At the r²SCAN on HSE06 geometries level, Ag on the Ga site in monoclinic gallium oxide (charge 0, spin 1, on the Ga site with 6 O at a mean 2.00 Å, about Cs symmetry, nucleus: O with 3 Ga at 1.87 to 2.08 Å and 1 Ag at 2.12 Å, 2.12 Å from the atom with the most spin) shows a quadrupole coupling eQVzz/h of ¹⁷O of 1.91 MHz and a net spin on the atom (in its Voronoi cell) of 0.188 electrons.
At the r²SCAN on HSE06 geometries level, a N–Sr defect pair (N_O–Sr_Hf) in o-hafnium oxide (space group Pca2₁) (charge 0, spin 1/2, on the O site with 3 Hf at a mean 2.10 Å, about C1 symmetry, nucleus: O with 3 Hf at 2.06 to 2.15 Å, 2.65 Å from the atom with the most spin) (remark: the electron may be partly the host's own) shows a quadrupole coupling eQVzz/h of ¹⁷O of 2.30 MHz and a net spin on the atom (in its Voronoi cell) of 0.035 electrons.
According to r²SCAN on HSE06 geometries, Ag on Zn's site next to Al on Zn's site in wurtzite ZnO (space group P63mc) (charge +1, spin 1/2, about C1 symmetry, nucleus: O with 3 Zn at 1.97 to 1.99 Å and 1 Ag at 2.12 Å, 2.12 Å from the atom with the most spin) has a quadrupole coupling eQVzz/h of ¹⁷O of -3.65 MHz and a net spin on the atom (in its Voronoi cell) of 0.228 electrons.
According to r²SCAN on HSE06 geometries, Ti on Hf's site next to interstitial H in HfZrO4 (space group Pc) (polar orthorhombic phase, Hf and Zr in alternate (001) planes, charge -2, spin 1/2, about C1 symmetry, nucleus: O with 1 Hf at 2.02 Å, 1 Ti at 2.12 Å and 1 Zr at 2.13 Å, 2.12 Å from the atom with the most spin) has a quadrupole coupling eQVzz/h of ¹⁷O of 1.57 MHz and a net spin on the atom (in its Voronoi cell) of 0.016 electrons.
According to DD-PBE0 on HSE06 geometries, a Si–Y defect pair (Si_Al–Y_Al) in alpha-alumina (charge 0, spin 1/2, about C3 symmetry, nucleus: O with 1 Si at 1.71 Å and 3 Al at 1.90 to 2.11 Å, 1.71 Å from the atom with the most spin, mean of 3 alike) (remark: this charge is never the stable one; the sign means little, as η is near 1) has a quadrupole coupling eQVzz/h of ¹⁷O of -3.35 MHz.
At the r²SCAN on HSE06 geometries level, Co on Zr's site in monoclinic ZrO2 (space group P21/c) (charge -2, spin 3/2, about C1 symmetry, nucleus: O with 3 Zr at 2.10 to 2.19 Å and 1 Co at 2.32 Å, 2.32 Å from the atom with the most spin) shows a quadrupole coupling eQVzz/h of ¹⁷O of -1.04 MHz and a net spin on the atom (in its Voronoi cell) of 0.025 electrons.
According to HSE06, a N–P defect pair (N_O–P_Si) in hafnon (hafnium silicate) (charge -1, spin 1/2, about C1 symmetry, nucleus: O with 1 Si at 1.61 Å and 2 Hf at 2.17 to 2.18 Å, 2.17 Å from the atom with the most spin) (remark: this charge is never the stable one; the sign means little, as η is near 1) has a quadrupole coupling eQVzz/h of ¹⁷O of 2.78 MHz and a field-gradient asymmetry η of 0.99.
According to r²SCAN on HSE06 geometries, Co on La's site in hexagonal La2O3 (space group P-3m1) (charge +2, spin 3, about Cs symmetry, nucleus: O with 1 Co at 1.79 Å and 3 La at 2.60 to 2.77 Å, 1.79 Å from the atom with the most spin, mean of 2 alike) (remark: a lower, rearranged state exists) has a quadrupole coupling eQVzz/h of ¹⁷O of 2.17 MHz and a net spin on the atom (in its Voronoi cell) of 0.489 electrons.